With r2SCAN+rVV10, we obtain for a neutral Te vacancy in Ba$_{4}$Ag$_{4}$Si$_{2}$Te$_{9}$ (#55) (Wyckoff 8i, x = 0.24, y = 0.06, z = 0.3, tellurium-rich growth) a formation energy before geometry optimization of 2.77 eV and a change in net magnetic moment of 0.0 μB.
Calculations on a (001) slab of Pd$_{2}$In (#62) (top layer Pd, then In) with r2SCAN yield an azimuthally averaged tensile surface stress of 2.5 N/m.
With r2SCAN+rVV10 with HSE06 band edges, we obtain for a substitutional Li impurity at the Mg site in Mg$_{2}$CdTe$_{3}$ (#9) (4a (0.0, 0.25, 0.5), allowed μ$_{i}$ giving the lowest defect ΔH$_{f}$) (remark: further charges may be stable) a defect formation energy of the 0 charge state for E$_{F}$ at the valence band edge of 1.04 eV and a defect formation energy of the -1 charge state for E$_{F}$ at the valence band edge of 1.55 eV.
Calculations on a (001) slab of CuMg$_{2}$GaS$_{4}$ (#121) (top layer a half-occupied layer of CuGa, then 2 S, from the bulk band edges) with HSE06 yield a conduction band minimum below the vacuum level of 3.36 eV.
Calculations on a (001) slab of Cs$_{3}$(HSeO$_{4}$)(SeO$_{4}$) (#11) (top layer O, then Cs, from the bulk band edges) with r2SCAN yield an E$_{vac}$ − E$_{VBM}$ of 6.30 eV.
With r2SCAN, we obtain for the complex formed by a substitutional B impurity at the Si site and a N-on-O antisite in sinoite (Si$_{2}$N$_{2}$O) an E$_{b}$ for B$_\text{Si}$[+1] + N$_\text{O}$[+1] -> (B$_\text{Si}$–N$_\text{O}$)[+2] (energy cost of separating the pair) of 1.09 eV, an E$_{b}$ for B$_\text{Si}$[0] + N$_\text{O}$[+1] -> (B$_\text{Si}$–N$_\text{O}$)[+1] (energy cost of separating the pair) of 1.17 eV, an E$_{b}$ for B$_\text{Si}$[0] + N$_\text{O}$[0] -> (B$_\text{Si}$–N$_\text{O}$)[0] (energy cost of separating the pair) of 0.98 eV, an E$_{b}$ for B$_\text{Si}$[-1] + N$_\text{O}$[0] -> (B$_\text{Si}$–N$_\text{O}$)[-1] (energy cost of separating the pair) of 0.31 eV and an E$_{b}$ for B$_\text{Si}$[-1] + N$_\text{O}$[-1] -> (B$_\text{Si}$–N$_\text{O}$)[-2] (energy cost of separating the pair) of -1.25 eV.
With r2SCAN, we obtain for a (10-12) slab of 1T-LiTiS$_{2}$ (#164) (top layer S, then LiTi) an azimuthally averaged tensile surface stress of 0.9 N/m.
With r2SCAN, we obtain for a (001) slab of AuCd-type MoIr (top layer Ir, then Mo) an electron work function of 5.02 eV.